First-principles data

Al3GaIn2Sb3As3 (Cm) by r2SCAN -> density 4.838 g/cm³, average distance from each atom to its closest neighbor 2.565 Å, unit-cell edge length a 7.397 Å, b-axis lattice constant 12.82 Å, c-axis lattice parameter 7.442 Å, cell angle beta (conventional cell) 109.3 deg